Simulation summary

According to vdW-DF2, adsorbed BCl3 on the NH-terminated TiN(111) surface, with NH groups occupying all of the next N positions (coverage 1.08 × 10¹⁴ cm⁻², molecular state) (remark: an idealized termination) has a shortest B(adsorbate)-N(surface) bond length of 1.55 angstrom.